## Sc5SeS5 (C2/m, no. 12)
r2SCAN meta-GGA results
shear modulus: 56.0 GPa
Young's modulus: 138 GPa
Poisson ratio: 0.23
density: 3.57 g/cm³
hydrostatic bulk modulus: 85.7 GPa
universal anisotropy index: 0.61

## Sr3Mg7Ag2 (R-3m, no. 166)
r2SCAN meta-GGA results
shear modulus: 16.9 GPa
Young's modulus: 43.1 GPa
Poisson ratio: 0.28
density: 3.22 g/cm³
hydrostatic bulk modulus: 32.1 GPa
universal anisotropy index: 0.08